We ran r2SCAN on PmCuOS (P4/nmm, No. 129) (remark: 4f levels left out) and found that its calculated minimum direct band gap is 2.06 eV.